Simulation summary

the gas-phase reaction AlCl2(OtBu) → AlCl2(OH) + Me2C=CH2 by ωB97M-V//PBE0-D3(BJ) (remark: not checked against measurements) => reaction enthalpy ΔH_r at T = 298 K 62.2 kJ/mol, G(products) − G(reactants) at 298 K and 1 bar 8 kJ/mol, G(products) − G(reactants) at 500 K and 1 bar -32 kJ/mol, G(products) − G(reactants) at 700 K and 1 bar -72 kJ/mol
amorphous SiO2 surface bearing 4.1 OH groups per nm², reaction OH* + CF3C2H4SH → C3H4F3S* + H2O, cell footprint 1.45 nm² by optB88-vdW//r2SCAN+rVV10 (remark: r2SCAN+rVV10 missed its lab check on barriers; an unconfirmed saddle; one patch of a glass that a learned potential made; the slab has a lower form) => transition-state energy relative to the adsorbed state 1.44 eV, transition-state energy relative to the separated reactants 0.49 eV
reaction O2* → 2 O* on Mo/Si-terminated tetragonal MoSi2(110) by r2SCAN+rVV10//rev-vdW-DF2 (remark: the same calculation in rev-vdW-DF2 missed its lab check; it probably has a faster way to split; the saddle is mainly another motion than the bond's breaking) => E_a from the adsorbed reactant 0.14 eV, E_a,app (from the gas-phase reactant) -2.56 eV
CaSi2 in R-3m, no. 166, off-stoichiometric, +0.2 at.% Ca by RPBE + transition-state theory with r2SCAN vibrations (remark: the same calculation in r2SCAN missed its lab check on diffusion in compounds; a lower path may exist) => activation energy for net-transport (non-tracer) diffusion of Si in the basal plane at 300 °C 0.29 eV, log10[D_Si (cm² s⁻¹)] for net mass transport, not tracer diffusion, at 100 °C, ⊥ c -8.6, log10[D_Si (cm² s⁻¹)] for net mass transport, not tracer diffusion, at 300 °C, ⊥ c -6.8, log10[D_Si (cm² s⁻¹)] for net mass transport, not tracer diffusion, at 400 °C, ⊥ c -6.4
amorphous In-Ga-Zn oxide (In:Ga:Zn = 3:1:1), Ga atom (bonded to 4 O; 3.99 Å from the defect) at an O vacancy (charge +2; the missing O was bonded to 1 In and 3 Zn; nearest metals Zn at 2.2 Å, Zn at 2.6 Å, In at 2.7 Å, Zn at 2.7 Å and Zn at 3.3 Å) by r2SCAN (remark: not checked against measurements; a learned potential made the glass; without the cell's charged background, about 0.2 eV higher per unit of positive charge; with the core hole its sign may differ) => Ga 1s BE shift (initial state only) vs. mean Ga BE of the defect-free film -0.03 eV, defect-induced initial-state shift in the Ga 1s binding energy of the same atom -0.15 eV
gas-phase protolysis Mo(N(CH3)2)4 + HCl → Mo(N(CH3)2)3Cl + HN(CH3)2 by transition-state theory with Eckart tunneling on PBE0-D3(BJ)//ωB97X-D3(BJ) (remark: the same calculation in ωB97M-V missed its lab check on rates; overstated, as the saddle lies below the reactants) => log10(k_∞/cm³ molecule⁻¹ s⁻¹) at 100 °C -10.9, log10(k_∞/cm³ molecule⁻¹ s⁻¹) at 200 °C -11.1, log10(k_∞/cm³ molecule⁻¹ s⁻¹) at 300 °C -11.2, log10(k_∞/cm³ molecule⁻¹ s⁻¹) at 400 °C -11.2
ZrF4 bulk phase in C2/c, etch reaction ZrF4(s) + 3 HBr(g) → ZrFBr3(g) + 3 HF(g) by rev-vdW-DF2//r2SCAN+rVV10 (remark: only r2SCAN+rVV10 has a lab check's verdict) => total reaction energy per atom removed 2.55 eV
splitting of W(C6H6)2⁺ in vacuum into neutral W(C6H6) and the C6H6 cation by ωB97M-V//ωB97X-D3(BJ) (remark: not checked against measurements; a ground state's spin is unsure) => dissociation energy D_0 8.06 eV
W (110), bare, reaction Hf(NMe2)4 → Hf(NMe2)3* + NMe2* (Hf(NMe2)4 = tetrakis(dimethylamido)hafnium) at a full inhibitor layer of butylamine (bound by BuNH2 → C4H10N* + ½ H2; 6.1 per nm²), 1.48 nm² slab cell, gas phase at 10 Pa by transition-state theory on rev-vdW-DF2//r2SCAN+rVV10 (remark: not checked against measurements; a surface atom is drawn up, over an unknown barrier; from a constrained structure, not a true saddle; with estimated vibrations) => log10(k/s⁻¹) from the adsorbed state at 250 °C -85.3
Si atom occupying an W site in amorphous WN, site average by PBEsol on r2SCAN geometries (remark: not checked against measurements; a learned potential made the glass; some hops don't start from their lowest state; some hops differ from the host atom's; sites were chosen for an easy hop of the host's atom) => E_b(solute–V_W), neighbouring pair, positive for attraction 0.10 eV, activation energy offset from tungsten self-diffusion by vacancy hopping (migration energy difference minus vacancy binding energy) -1.08 eV
amorphous Al2O3 with 7.2 F/nm², reaction Al* + 3 F* + 2 NH3(g) → Al vacancy + AlF3(NH3)2(g) at a top Al atom (originally bonded to 2 O and 2 F), simulation cell with a 1.11 nm² cross-section parallel to the surface by rev-vdW-DF2//r2SCAN+rVV10 (remark: not checked against measurements; one patch of a glass that a learned potential made; the surface is metastable, as it has a lower form) => total reaction energy per atom removed 0.21 eV
6-atom Mo nucleus on a Cu(100) substrate, adsorption only, no surface reaction by PBEsol (remark: the same calculation in r2SCAN+rVV10 missed its lab check) => energy of the heaped or upright form less the flat-lying form 1.26 eV
adsorbate-free Si(001)-(2x1), band of the antisymmetric Si-Cl stretch of Cl bonded to Si (one mode per cell) at the reacting site after the step SiH2Cl2(g) → SiHCl2* + H* (at the two atoms of one dimer (bare Si and bare Si)), cell covering 2.4 square nanometres by PBEsol (remark: not checked against measurements; the product may have lower forms) => per-cell infrared absorption intensity for light polarized normal to the surface 0.1 km/mol
Ir in Fm-3m, no. 225, free-standing [111] nanowire (d = 0.92 nm), 31 atoms in one repeat length by r2SCAN (remark: a lower magnetic state may have been missed; magnetic here, unlike the bulk, perhaps spuriously; functionals differ widely on its moments) => highest atom-resolved magnetic moment 0.67 μ_B, lowest site magnetic moment (largest moment taken as positive) -0.19 μ_B, sum of local magnetic moments per 31-atom cell 8.03 μ_B
non-crystalline In-Ga oxide of metal composition In:Ga = 3:1, In atom (bonded to 6 O; 3.01 Å from the defect) at interstitial H (charge +1; as a hydroxyl; nearest metals In at 2.7 Å, In at 2.8 Å, In at 2.8 Å, In at 3.0 Å and In at 3.0 Å) by LAK on r2SCAN geometries (remark: such values missed their lab check, which had only other elements; a learned potential made the glass; includes a lasting rearrangement of the glass) => nuclear quadrupole interaction constant C_Q(¹¹⁵In) -170 MHz
amorphous In-Ga-Zn oxide (In:Ga:Zn = 5:1:3), In atom (neighbours O at 2.03, 2.12, 2.25, 2.26 and 2.59 Å; H at 1.96 Å; nearest metal Ga at 2.95 Å; 1.96 Å from the defect) at an O vacancy holding two H (charge +2; as one H on metal and a hydroxyl; the missing O was bonded to 2 In and 1 Zn; nearest metals In at 2.0 Å, In at 2.1 Å, Zn at 2.3 Å, In at 3.2 Å and Zn at 3.3 Å) by HSE06 on r2SCAN geometries (remark: such values missed their lab check, which had only other elements; a learned potential made the glass) => nuclear quadrupole interaction constant C_Q(¹¹⁵In) -304 MHz, asymmetry parameter η of the electric field gradient tensor 0.52
OSG (SiCOH) with one methyl group per three Si atoms (modeled as Si30C10O55H30), reaction Si-O + HCl → Si-Cl + H-O of one molecule with one Si-O bond, one 1.63 Å bond chosen for a low-energy final state, first coordination shell 3 O + 1 C around the attacked Si and 2 Si around the leaving O, whose bond angle is 151° by PBE0-D3(BJ) on r2SCAN+rVV10 geometries (remark: the same calculation in r2SCAN+rVV10 missed its lab check on reaction energies; the glass is a bond-switching model) => energy of reaction from the separated gas molecule and glass, negative when energetically favored -0.44 eV
amorphous HfO2 surface bearing 6.7 OH groups per nm², methoxytrimethylsilane adsorbed, cell footprint 1.19 nm² by transition-state theory on rev-vdW-DF2//r2SCAN+rVV10 (remark: not checked against measurements; one patch of a glass that a learned potential made) => activation energy for molecular desorption from the Arrhenius equation at 250 °C 0.93 eV, lg(k_des/s⁻¹), molecular desorption, T = 150 °C 7.7, lg(k_des/s⁻¹), molecular desorption, T = 250 °C 9.8, lg(k_des/s⁻¹), molecular desorption, T = 350 °C 11.2, lg(k_des/s⁻¹), molecular desorption, T = 450 °C 12.2
wurtzite BeO in P63mc, Zr on Be's site, with the pure elements as reservoirs by HSE06 (remark: a hybrid suits this metal reservoir poorly; not checked against measurements) => E_f(q = -2, E_F = E_VBM) 23.54 eV, E_f(q = -4, E_F = E_VBM) 40.85 eV
COH* dissociation to CO* + H* on the TiN(100) surface exposing both N and Ti by r2SCAN+rVV10//rev-vdW-DF2 (remark: the same calculation in rev-vdW-DF2 missed its lab check) => E_a from the adsorbed reactant 0.86 eV
gas-phase formation of GeH3SiH3 and SiH4 from GeH4 and Si2H6 by silylation by r2SCAN-D4//ωB97X-D3(BJ) (remark: not checked against measurements) => enthalpy change of the reaction at 298 K -12.8 kJ/mol
amorphous In-Ga-Zn-O (In:Ga:Zn = 3:1:2), Zn atom (bonded to 4 O at 1.90 to 2.00 Å), no defects, quench #7 by r2SCAN with semicore states (remark: such values missed their lab check; a learned potential made the glass) => nuclear quadrupole coupling constant C_Q of ⁶⁷Zn 16.2 MHz
isolated neutral H–Hf diatomic system, state: lowest found, energy reference: free atoms by scalar-relativistic r2SCAN (remark: not checked against measurements; lacks spin-orbit coupling, which matters here) => interatomic potential at 1 Å 8.730 eV, interatomic potential at 1.1 Å 4.618 eV, interatomic potential at 1.2 Å 1.867 eV, interatomic potential at 1.3 Å 0.022 eV, interatomic potential at 1.4 Å -1.194 eV
amorphous Si3N4 with 4.3 NH2 and 4.3 NH per nm², reaction [C5H7O2]* + Hf(OiPr)4 → OiPr* + [C5H7O2]Hf(OiPr)3 (Hf(OiPr)4 = tetraisopropoxohafnium) at a full inhibitor layer of acetylacetone (enol) (bound by Hacac + NH2* → C5H7O2* + NH3; 3.4 per nm²), less one molecule per cell,, 1.16 nm² cell by HSE06-D3(BJ)//r2SCAN+rVV10 (remark: not checked against measurements; its edge-sharing tetrahedra may be unusually reactive; one patch of a glass that a learned potential made; the slab has a lower form) => transition-state energy relative to the separated reactants 1.99 eV, reaction energy to the adsorbed products, relative to the separated reactants -0.49 eV, overall energy change of reaction from isolated reactants to isolated products -0.42 eV